Within PET-OMat-S (machine-learned potential), Mn8Ru3Pd (space group P4/mmm) is found to have a min. optical phonon freq. at Γ (imag. as negative) of 65.50 cm-1.
Within GGA-PBEsol, Cd2Be4Se3Te3 (space group P3m1) is found to have a min. optical phonon freq. at Γ (imag. as negative) of 24.70 cm-1.
Within PET-OMat-S (machine-learned potential), Ru5Ni2Si4 (space group P3m1) is found to have a min. optical phonon freq. at Γ (imag. as negative) of 60.27 cm-1.
CoPtNi4 (space group Pm) was studied in EAM (force field), where its min. optical phonon freq. at Γ (imag. as negative) equals 88.40 cm-1.
TaRuCo2 (space group P4/mmm) was studied in PET-OMAD-S (machine-learned potential), where its min. optical phonon freq. at Γ (imag. as negative) equals 146.1 cm-1.
Nb2WTa5 (space group Imm2) was studied in MACE-MPA-0 (machine-learned potential), where its min. optical phonon freq. at Γ (imag. as negative) equals 70.24 cm-1.
Within MACE-MPA-0 (machine-learned potential), MoMnCrO6 (space group P312) (remark: not the ground state) is found to have a min. optical phonon freq. at Γ (imag. as negative) of 79.62 cm-1.
K2CaMn2Te4 (space group Cm) was studied in PET-OMat-S (machine-learned potential), where its min. optical phonon freq. at Γ (imag. as negative) equals 44.22 cm-1.
RbCaSbBr6 (space group P312) was studied in GGA-PBEsol, where its min. optical phonon freq. at Γ (imag. as negative) equals 18.21 cm-1, its relative permittivity εr (electronic contribution, averaged over directions) equals 3.412, its isotropically averaged refractive index n(λ → ∞) equals 1.847 and its birefringence (ne − no) equals -0.149.
Ge8H26Al2N4 (space group P-1) was studied in rVV10, where its min. optical phonon freq. at Γ (imag. as negative) equals 19.54 cm-1.
ZnAuSb (space group P63mc) was studied in MACE-MPA-0 (machine-learned potential), where its min. optical phonon freq. at Γ (imag. as negative) equals 25.32 cm-1.
Within PET-OMAD-S (machine-learned potential), BaAl4 (space group I4/mmm) (+1.5% biaxial strain in the (001) plane) is found to have a min. optical phonon freq. at Γ (imag. as negative) of 59.42 cm-1.
Ca3As2 (space group P6_3/mmc) was studied in GGA-PBEsol, where its min. optical phonon freq. at Γ (imag. as negative) equals 10.75 cm-1, its relative permittivity εr (electronic contribution, averaged over directions) equals 6.645, its threshold energy for strong absorption (10 per micrometer) equals 2.123 eV, its R(589 nm) equals 31.86 %, its real part of the complex refractive index at 589 nm equals 3.533 and its imaginary refractive index (589 nm) equals 0.437.
PdWS2Se2 (space group C2/m) was studied in rVV10, where its min. optical phonon freq. at Γ (imag. as negative) equals -56.57 cm-1.
Hf2Ta3As4 (space group Cm) was studied in PET-MAD-S 1.6 (machine-learned potential), where its min. optical phonon freq. at Γ (imag. as negative) equals 78.45 cm-1.
BaSrTi2O6 (space group P4mm) was studied in GGA-PBEsol, where its min. optical phonon freq. at Γ (imag. as negative) equals -76.90 cm-1, its relative permittivity εr (electronic contribution, averaged over directions) equals 6.303, its isotropically averaged refractive index n(λ → ∞) equals 2.511 and its birefringence (ne − no) equals -0.077. Experiment gives Ba0.5Sr0.5TiO3 (alloy, Pm-3m) an electronic permittivity of 5.43 (298 K, square of refractive index, film deposited at 25% OMR, refractive index squared) and a refractive index of 2.37 (film, at 600 nm, 298 K).
PtPdFe3 (space group I4mm) was studied in EAM (force field), where its min. optical phonon freq. at Γ (imag. as negative) equals 107.7 cm-1.
wurtzite AlP was studied in GGA-PBEsol, where its min. optical phonon freq. at Γ (imag. as negative) equals 99.12 cm-1, its relative permittivity εr (electronic contribution, averaged over directions) equals 8.417, its isotropically averaged refractive index n(λ → ∞) equals 2.901 and its birefringence (ne − no) equals 0.065. Experiment gives AlP (F-43m) an electronic permittivity of 7.54. Experiment gives AlP (zincblende, F-43m) a refractive index of 3 (at 500 nm).
Within PET-OMat-S (machine-learned potential), Sc4SnAsTe2 (space group P2/m) is found to have a min. optical phonon freq. at Γ (imag. as negative) of 61.92 cm-1.
Fe3Al2Sn (space group P-3m1) was studied in r²SCAN (remark: doubtful), where its min. optical phonon freq. at Γ (imag. as negative) equals 21.36 cm-1.
Within PET-OMat-S (machine-learned potential), AgCoNi2 (space group Imm2) is found to have a min. optical phonon freq. at Γ (imag. as negative) of 91.82 cm-1.
Ru4Ni5 (space group I4/mmm) was studied in MACE-MPA-0 (machine-learned potential), where its min. optical phonon freq. at Γ (imag. as negative) equals 117.0 cm-1.
LiTaTe2 (space group P6_3/mmc) was studied in PET-MAD-S 1.6 (machine-learned potential), where its min. optical phonon freq. at Γ (imag. as negative) equals 31.46 cm-1.
Within MACE-MPA-0 (machine-learned potential), Rh3Co13 (space group Cmm2) is found to have a min. optical phonon freq. at Γ (imag. as negative) of 84.48 cm-1.
LaYRe2CSi2 (space group Cm) was studied in PET-OMat-S (machine-learned potential), where its min. optical phonon freq. at Γ (imag. as negative) equals 111.4 cm-1.
Within PET-OMat-S+D3(BJ) (machine-learned potential), C20H12N4S4 (space group C2/c) (at 1 GPa) is found to have a min. optical phonon freq. at Γ (imag. as negative) of 35.81 cm-1.
BaGe5 (space group P6/mmm) was studied in r²SCAN, where its min. optical phonon freq. at Γ (imag. as negative) equals 39.34 cm-1.
CsTlZn2P2 (space group P-3m1) was studied in GGA-PBEsol, where its min. optical phonon freq. at Γ (imag. as negative) equals 35.77 cm-1.
Within MACE-MPA-0 (machine-learned potential), ZrPtIn (space group P-62m) is found to have a min. optical phonon freq. at Γ (imag. as negative) of 59.54 cm-1.
CsCN (space group R3m) was studied in PET-OMat-S (machine-learned potential), where its min. optical phonon freq. at Γ (imag. as negative) equals 89.92 cm-1.
Within GGA-PBEsol, FeNi4 (space group I4/m) is found to have a min. optical phonon freq. at Γ (imag. as negative) of 201.2 cm-1.
CO2 (space group Pbcn) was studied in HSE06+D3, where its min. optical phonon freq. at Γ (imag. as negative) equals 19.49 cm-1.